DFT (r2SCAN) run on Mo3Ti2 (I4/mmm) finished: magnetic moment per atom = 0.00 Bohr magnetons per atom
DFT (r2SCAN) run on Ge2NaO6Sc (C2/c) finished: magnetic moment per atom = 0.00 Bohr magnetons per atom